Simulation summary

Ni(Ge) in β-germanium(IV) nitride (16.7% Ni doping) was studied in r²SCAN (remark: doubtful: the moment doesn't fit the electron count, so bands are partly filled on this k-mesh), where its net spin moment of the cell equals 2.75 μB and its largest spin moment on one atom equals 1.451 μB.